First-principles data

Calculations on Os (P6_3/mmc) (no spin) with r2SCAN yield a formation enthalpy of 0.00 eV atom⁻¹.
Calculations on Sr6IrPt2 (P-62m) with r2SCAN yield a V/N of 30.2 A^3/atom.
Calculations on PdGeP (Pbca) with r2SCAN+rVV10 yield a V/N of 16.5 A^3/atom.
Calculations on K2NaMgH5 (P4/nmm) (element: Na, temperature: 600, vacancies: 2) with PET-MAD, by classical dynamics (remark: an upper limit) yield a log₁₀ Dtr of Na (or upper bound) at 600 K for a vacancy fraction of 2% on its sublattice (universal-potential MD) of -5.35 cm²/s and a log₁₀ of the MD-simulated 600 K Na ionic conductivity σ (Na vacancy fraction 2%, universal MLIP, may be an upper limit) of -1.07 S/cm.